[r²SCAN+U+rVV10] CaFe₃O₅ (Cmcm): magnetic moment = 0.0 μB/atom
[r²SCANh] Cu₂O₄W (Fmm2): magnetic moment = 0.0 μB/atom
[GGA-PBE] GeMgO₆Y₂ (P2₁/c): magnetic moment = 0.0 μB/atom
[r²SCAN] GeKNi₂P (Cm): magnetic moment = 0.0 μB/atom
[HSEsol] CsCu3S2 (P-3m1): magnetic moment = 0.0 μB/atom
[r²SCAN] Ni₂PTa (Pnma): magnetic moment = 0.0 μB/atom
[GGA-PBE] LaRu4B4 (P42/n): magnetic moment = 0.0 μB/atom
[r²SCAN] AlB3O6 (P-1): magnetic moment = 0.0 μB/atom
[HSE] CoO (P6₃/mmc): magnetic moment = 0.0 μB/atom
[r²SCAN+U] CoSbF6 (R-3): magnetic moment = 0.0 μB/atom
[r²SCAN] AlLiO₄Si (I2₁2₁2₁): magnetic moment = 0.0 μB/atom
[r²SCAN+U] CoH₂MnO₄ (Fdd2): magnetic moment = 0.0 μB/atom
[r²SCAN] Re3Ni3IrPt (P-6m2): magnetic moment = 0.0 μB/atom
[r²SCAN+rVV10] F₃Mn₃O₃V (R3): magnetic moment = 0.3 μB/atom
[GGA-PBE] GeZr (Pnma): magnetic moment = 0.0 μB/atom
[r²SCAN] C15 HfW2 (Fd-3m): magnetic moment = 0.0 μB/atom
[GGA-PBE] CuNaTe (P4/nmm): magnetic moment = 0.0 μB/atom
[r²SCAN+rVV10] Hf3NiN (Cmcm): magnetic moment = 0.0 μB/atom
[r²SCAN] LuCoGe3 (Cmmm): magnetic moment = 0.0 μB/atom
[r²SCAN] NaNiGe (P213): magnetic moment = 0.0 μB/atom
[r²SCAN+rVV10] IrTeCl (P63/mmc): magnetic moment = 0.0 μB/atom
[GGA-PBE] Li₁₃Si₃ (C2/m): magnetic moment = 0.0 μB/atom
[r²SCAN+rVV10] AgAuS (Pnma): magnetic moment = 0.0 μB/atom
[r²SCAN+U] La₂NiO₆Sc (P2₁/c): magnetic moment = 0.0 μB/atom
[r²SCAN+rVV10] Bi₄Mg₇Te (R3̄m): magnetic moment = 0.0 μB/atom
[GGA-PBE] PdPtSc₂ (Fm3̄m): magnetic moment = 0.0 μB/atom
[r²SCAN+rVV10] MoS₂ (R3̄m): magnetic moment = 0.0 μB/atom
[r²SCAN] cubic vacancy-ordered double perovskite I₆Rb₂Te: magnetic moment = 0.0 μB/atom
[rev-vdW-DF2] BrLuO (P4/nmm): magnetic moment = 0.0 μB/atom
[GGA-PBE] Gd₂Sb (I4/mmm): magnetic moment = 5.1 μB/atom
[r²SCAN] Ce2U4Co9B4 (P6/mmm) (remark: the magnetic order is undecided): magnetic moment = 0.0 μB/atom
[r²SCAN+rVV10] NaO₄Pt₂ (P1̄): magnetic moment = 0.0 μB/atom